Computed values

tin platinum sulfide SnPt4S10 (P-1), point defect Rh_Pt (site 2 of 2), 1 of 8 replaced
functional: PET-OMat-S (machine-learned potential)
remark: doubtful: it includes the strain energy of another functional's geometry
ΔE_sub: 0.12 eV

Sc5Ga2Si (Fmmm), Mg substituting for Sc (11-fold site), 1 in 20
functional: DFT (r2SCAN)
ΔE_sub: 0.70 eV

Ba-Al compound Ba7Al13 (P-3m1), point defect In_Al (11-fold site), 1 of 26 replaced
functional: hybrid DFT (HSE06)
ΔE_sub: -0.23 eV

Zr3AlC2 MAX phase, point defect Cd_Zr (6-fold site), 1 of 18 replaced
functional: hybrid DFT (HSE06)
ΔE_sub: 6.15 eV

strontium tin oxide SrSnO3 (R-3c), point defect Si_Sn, 1 of 8 replaced
functional: r2SCAN+rVV10
ΔE_sub: -2.19 eV

Mn-Fe-Al compound MnFe2Al (I4/mmm), point defect Zn_Al, 1 of 8 replaced
functional: DFT (r2SCAN)
remark: doubtful: it includes the strain energy of another functional's geometry
ΔE_sub: 2.96 eV

Ag1 As1 Ni2 O6 (R3), point defect Pb_Ag, 1 of 4 replaced
functional: r2SCAN+rVV10
ΔE_sub: -1.94 eV

yttrium scandium nitride Y3Sc5N8 (C2/m), point defect As_N (site 1 of 4), 1 of 16 replaced
functional: DFT (r2SCAN)
ΔE_sub: 3.89 eV

chalcopyrite MgSiAs2, point defect Sb_Mg, 1 of 16 replaced
functional: DFT (PBEsol)
ΔE_sub: 2.78 eV

triclinic La2W2O9, point defect Y_La (site 1 of 2), 1 of 4 replaced
functional: DFT (r2SCAN)
ΔE_sub: 0.64 eV

VMo4GeSi2 (C2/c), Zn substituting for Ge, 1 in 4
functional: DFT (r2SCAN)
ΔE_sub: -0.08 eV

LaRuSi2 (P21/m), Ba substituting for La, 1 in 8
functional: DFT (PBEsol)
ΔE_sub: 1.59 eV

Hf2 S1 Se5 Ti1 (P3m1), point defect Cl_S, 1 of 4 replaced
functional: DFT-LDA
remark: doubtful: it includes the strain energy of another functional's geometry
ΔE_sub: -0.26 eV

Ca2MgZn3 (P63/mmc), Cd substituting for Mg, 1 in 6
functional: SG4
remark: doubtful: it includes the strain energy of another functional's geometry
ΔE_sub: -0.40 eV

BeH2O2 (P212121), P substituting for O (site 2 of 2), 1 in 16
functional: DFT (r2SCAN)
remark: doubtful: the cell isn't fully relaxed
ΔE_sub: 6.62 eV

Sr3CaFe4O12 (Amm2), Ba substituting for Sr (site 3 of 3), 1 in 6
functional: hybrid DFT (HSE06)
ΔE_sub: 0.58 eV

lanthanum gold gallium silicide La2Au4GaSi3 (P-4m2), point defect Ge_Si (4-fold site), 1 of 12 replaced
functional: r2SCAN+rVV10
ΔE_sub: -0.05 eV

keatite (SiO2) (P43212), Al substituting for Si (site 1 of 2), 1 in 12
functional: DFT (PBEsol)
ΔE_sub: 2.58 eV

Ta3NbV2C6 (P4mm), Ti substituting for V (site 1 of 2), 1 in 8
functional: hybrid DFT (HSE06)
ΔE_sub: -1.54 eV

yttrium aluminum carbide YAl3C3 (P63/mmc), point defect Ge_Al (3-fold site), 1 of 24 replaced
functional: DFT (PBEsol)
ΔE_sub: 1.47 eV

magnesium zirconium indium carbide MgZr4InC2 (P-6m2), point defect Zn_In, 1 of 4 replaced
functional: SevenNet-0 (machine-learned potential)
ΔE_sub: 0.59 eV

Hf2CSn (R-3m), Y substituting for Hf, 1 in 14
functional: r2SCAN+D3(BJ)-ATM
remark: doubtful: it includes the strain energy of another functional's geometry
ΔE_sub: -0.05 eV

Ti2IrAl3 (P63/mmc), Ag substituting for Ir, 1 in 6
functional: AM05
remark: doubtful: it includes the strain energy of another functional's geometry
ΔE_sub: 1.86 eV

beryllium zinc telluride BeZn7Te8 (Amm2), point defect Cd_Zn (site 2 of 4), 1 of 14 replaced
functional: DFT (PBEsol)
ΔE_sub: 0.07 eV